{"formula": "indium tellurate (In2TeO6)", "sg": "#150", "xc": "G₀W₀@r²SCAN, before the exciton", "one-shot GW bandgap before subtracting the exciton binding energy [eV]": 3.70}